formula & space group & system & functional & remark & result \\
\hline
HfO2 & Pca21 & C on O's site next to Sr on Hf's site, charge -1, at a 3-fold site of O, C1 symmetry & HSE06 at r2SCAN's lattice & - & C–O bond length at the defect 1.451 angstrom \\
corundum (Al2O3) & - & C_Al–Cl_O center, charge +1, C1 symmetry & HSE06 at r2SCAN's lattice & - & smallest bond length r(C–O) at the defect centre 1.351 angstrom \\
clean Co(0001) surface & - & C atom (in CO; bonded to O, and to Co of the surface; one of 2 alike) of the adsorbed product of the step Co(C5H5)(CO)* → Co(C5H5)* + CO* (earlier: CoCp(CO)2 dissociates at its bond to CO), coverage 1.19 per nm² & r2SCAN+rVV10 & the product may have lower forms & carbon–oxygen bond length 1.15 angstrom; C–Co bond length to the surface 1.73 angstrom; z coordinate relative to the highest non-hydrogen atom of the slab without adsorbate 1.9 angstrom \\
Ir(111), with a quarter layer of O in fcc hollows (2×2) & - & C atom (bonded to O and Co; one of 4 alike) of intact adsorbed dicobalt hexacarbonyl tert-butylacetylene, coverage 0.98 per nm² & r2SCAN+rVV10 & at best metastable, as a reacted form is lower & carbon–oxygen bond length 1.14 angstrom; carbon–cobalt bond length 1.78 angstrom; z coordinate relative to the highest non-hydrogen atom of the slab without adsorbate 4.1 angstrom \\
bare Cu(111) & - & C atom (in CO; bonded to O, and to 3 Cu of the surface) of the adsorbed product of the step Ni(CO)4 → Ni(CO)3* + CO*, coverage 1.14 per nm² & r2SCAN+rVV10 & the product may have lower forms & carbon–oxygen bond length 1.16 angstrom; smallest r(C–Cu) to a substrate atom 2.02 angstrom; largest C(adsorbate)–Cu(surface) bond distance 2.03 angstrom; z coordinate relative to the highest non-hydrogen atom of the slab without adsorbate 1.5 angstrom \\
clean In2O3(111) (bixbyite, space group Ia-3) & - & C atom (bonded to O and 2 C) of intact adsorbed hexafluoroacetylacetone (enol), coverage 0.56 per nm² & r2SCAN+rVV10 & - & carbon–oxygen bond length 1.33 angstrom; lower end of the C–C bond-length range 1.35 angstrom; largest bond length d(C–C) 1.52 angstrom; z coordinate relative to the highest non-hydrogen atom of the slab without adsorbate 1.6 angstrom \\
HfZrO4 & Pc, #7 & C_O–Mg_Hf center, polar orthorhombic phase, Hf and Zr in alternate (001) planes, charge -1, at a 3-fold site of O, C1 symmetry & HSE06 at r2SCAN's lattice & - & C–O bond length at the defect 1.392 angstrom \\
hydroxylated wurtzite ZnO(0001), with 5.6 bridging OH per nm² & - & C atom (in C10H14InO4; bonded to O and 2 C; one of 4 alike) of the adsorbed product of the step O-H* + In(acac)3 → O-In(acac)2* + Hacac, coverage 0.92 per nm² & r2SCAN+rVV10 & the slab has an unscreened polarization field; the product may have lower forms & carbon–oxygen bond length 1.27 angstrom; lower end of the C–C bond-length range 1.41 angstrom; largest bond length d(C–C) 1.50 angstrom; z coordinate relative to the highest non-hydrogen atom of the slab without adsorbate 2.5 angstrom \\
clean W(110) surface & - & C atom (in C4O4W; bonded to O and W, and to 3 W of the surface; one of 2 alike) of the adsorbed product of the step W(CO)5* → W(CO)4* + CO* (earlier: W(CO)6 dissociates at its bond to CO), coverage 0.88 per nm² & r2SCAN+rVV10 & the product may have lower forms & carbon–oxygen bond length 1.39 angstrom; carbon–tungsten bond length 2.11 angstrom; smallest r(C–W) to a substrate atom 2.12 angstrom; largest C(adsorbate)–W(surface) bond distance 2.28 angstrom; z coordinate relative to the highest non-hydrogen atom of the slab without adsorbate 1.4 angstrom \\